Calculated properties

Calculations on the La₃GeS₂(11-20) surface (P-3m1) (film thickness 4.2 Å) with HSE06 hybrid DFT (remark: doubtful: it includes the strain energy of another functional's geometry) yield a specific surface energy of 0.96 J/m².
With GGA-PBEsol, we obtain for the TiTaMoRh(110) surface (F-43m) (film thickness 11.1 Å) a specific surface energy of 2.78 J/m².
Calculations on the Hf₅In(10-10) surface (P-62m) (film thickness 4.7 Å) with r2SCAN meta-GGA yield a specific surface energy of 2.17 J/m².
With rigid-ion Morse (force field), we obtain for the Mg₂ZnO₃(010) surface (Cmmm) (film thickness 6.4 Å) a specific surface energy of 1.07 J/m².
Calculations on the TiNb₃C₂P₂(11-20) surface (P3m1) (film thickness 6.5 Å) with DFT-LDA (remark: doubtful: it includes the strain energy of another functional's geometry) yield a specific surface energy of 2.99 J/m².
Calculations on the (100) surface of Fe10Si (C2/m) (14.9 Å film) with HSE12 (remark: doubtful: it includes the strain energy of another functional's geometry) yield a specific surface energy of 1.89 J/m².
With HSE06 hybrid DFT, we obtain for the (10-10) facet of kotulskite (PdTe) (P6₃/mmc) (film thickness 14.4 Å) (remark: doubtful: it includes the strain energy of another functional's geometry) a specific surface energy of 0.39 J/m².
With HSE06 hybrid DFT, we obtain for the TaMoN(101) surface (P4/nmm) (film thickness 8.6 Å) (remark: doubtful: it includes the strain energy of another functional's geometry) a specific surface energy of 3.58 J/m².
With BEEF-vdW, we obtain for the HfPdCu(110) surface (I4mm) (film thickness 9.5 Å) (remark: doubtful: it includes the strain energy of another functional's geometry) a specific surface energy of 1.62 J/m².
With HSE06 hybrid DFT, we obtain for the (110) surface of AlVO4 (Cmcm) (4.5 Å film) a specific surface energy of 0.69 J/m².
Calculations on the BaAu₃Si(100) surface (I4mm) (film thickness 4.7 Å) with HSE06 hybrid DFT (remark: doubtful: it includes the strain energy of another functional's geometry) yield a specific surface energy of 0.66 J/m².
Calculations on the MgGa₂(0001) surface (P6₃/mmc) (film thickness 10.2 Å) with HISS (remark: doubtful: it includes the strain energy of another functional's geometry) yield a specific surface energy of 1.47 J/m².